First-principles data

According to r²SCAN, NaCaLuZn3O6 (#19) has a net magnetic moment μ of 0.00 μB per atom.